DFT results

## Y2O3 (space group Ia-3, no. 206), Ag diffusing interstitially, bixbyite, q = +1
HSE06 hybrid DFT results
migration barrier (in all three dimensions): 0.47 eV

## Sn2Ni2Mg (space group Pmmn, no. 59), (001) slab, terminated by Ni over Sn and, on the other side, terminated by MgSn over Ni
r2SCAN meta-GGA results
mean surface energy: 1.18 J/m²
mean tensile surface stress averaged over directions: 0.0 N/m

## CdMg5O6 (space group C2/m, no. 12), Mg vacancy (VMg), 4h position, fractional coordinates 0, 0.17, 0.5, optimal growth conditions for forming this defect
r2SCAN with HSE06 band edges results
remark: further charges may be stable
formation energy with Fermi level in mid gap: 0.84 eV

## ordered In0.75Ga0.25P (space group P-43m, no. 215), Mg replacing Ga (MgGa), optimal growth conditions for forming the defect
r2SCAN with HSE06 band edges results
formation energy with Fermi level at valence band top (charge 0): 1.01 eV
formation energy with Fermi level at valence band top (charge -1): 1.06 eV

## hexagonal Mn3Sn (space group P63/mmc), dilute Fe solute
r2SCAN meta-GGA results
remark: it replaces Mn
heat of solution at saturation: 0.21 eV
change of volume: -4.2 Å³ per solute atom
solute moment: 2.8 μB

## ZnP2S6 (space group C2/c, no. 15), S on the Zn site (SZn)
HSE06 hybrid DFT results
transition level above valence band (0/-1): 1.98 eV
transition level below conduction band (0/-1): 1.06 eV
transition level above valence band (-1/-2): 2.24 eV
transition level below conduction band (-1/-2): 0.80 eV

## Ca2Co3O8 (space group P-1), (010) surface, ending in O over O and Ca, from the bulk band edges
r2SCAN+U results
electron affinity: 4.19 eV

## L12 PdNi3, (100) slab, terminated by NiPd over 2 Ni
r2SCAN meta-GGA results
work function: 4.88 eV

## Eu2SiN3 (space group Cmce), (010) surface, ending in Eu over N
r2SCAN meta-GGA results
surface energy: 0.98 J/m²

## FeCa2N2 (space group C2/m, no. 12), (20-1) slab, terminated by Ca over CaN2
r2SCAN meta-GGA results
moment within spheres of topmost atoms (Fe): 2.66 μB

## Ba3P2Se8 (space group P21/c), K on Ba's site, site 4e at 0.42 0.52 0.33
r2SCAN+rVV10 with HSE06 band edges results
remark: further charges may be stable
transition level above valence band (0/-1): 0.28 eV
transition level below conduction band (0/-1): 1.76 eV

## Rb5GeP3 (space group Pnma, no. 62), (001) slab, terminated by Rb over P, from the bulk band edges
r2SCAN+rVV10 results
electron affinity: 1.17 eV

## GdTixAl1−xO3 (x = 0.125) (space group Pnma, no. 62), random substitutional alloy
r2SCAN+U results
mean sizes of spin moments in atomic spheres (Gd): 6.86 μB
mean sizes of spin moments in atomic spheres (Ti): 0.63 μB

## TiBa3S5 (space group I4/mcm, no. 140), Nb replacing Ti (NbTi)
r2SCAN+rVV10 with HSE06 band edges results
remark: further charges may be stable
transition level above valence band (+1/0): 1.55 eV
transition level below conduction band (+1/0): 0.65 eV

## L12 MgAg3 (space group Pm-3m), (100) surface, ending in 2 Ag over MgAg
r2SCAN meta-GGA results
work function: 4.14 eV

## Sb2S3 (space group C2/m, no. 12), N replacing S (NS), 4i position, fractional coordinates 0.29, 0, 0.37
r2SCAN+rVV10 with HSE06 band edges results
remark: further charges may be stable
transition level above valence band (+1/-1): 0.10 eV
transition level below conduction band (+1/-1): 1.51 eV

## BAs (space group F-43m), Zn migration by the interstitial mechanism, zinc-blende, charge 0
HSE06 hybrid DFT results
remark: In r2SCAN a form with the displaced host atom further from the guest, or the host further rearranged, lies up to 0.3 eV below the lowest compact form
migration barrier (in all three dimensions): 0.77 eV

## LaTixCr1−xO3 (x = 0.25) (space group Pnma, no. 62), random substitutional alloy
r2SCAN+U results
mean nearest neighbour distances (Ti–O): 2.03 Å
mean nearest neighbour distances (Cr–O): 1.99 Å

## AgCaPO4 (space group Cmcm, no. 63), (001) slab, terminated by a half-occupied layer of Ca over O, from the bulk band edges
r2SCAN meta-GGA results
electron affinity: 1.89 eV

## GaAgTeSe (space group Cc, no. 9), Ni replacing Ga (NiGa)
r2SCAN+rVV10 with HSE06 band edges results
emission width at 300 K (electron capture at charge 0): 0.20 eV

## TlOCl (space group Pmmn, no. 59)
HSE06 hybrid DFT results
calculated layer band gap: 2.22 eV

## Zn2SnGeAs4 (space group I-4), (101) surface, ending in half a plane of Zn over As, from the bulk band edges
HSE06 hybrid DFT results
electron affinity: 4.32 eV

## MgCuAl2 (space group Cmcm), Al and Mg on each other's sites, charge: 0
r2SCAN meta-GGA results
energy to exchange two nearby atoms: 0.93 eV

## TaScN2 (space group P63/mmc, no. 194), (0001) slab, terminated by a half-occupied layer of Sc over N
r2SCAN meta-GGA results
outer atoms move out from slab middle (Sc): -0.29 Å